Computed values

At the SevenNet-l3i5 (machine-learned potential) level, LiInS2 (space group No. 141) shows a compression modulus of 48 GPa.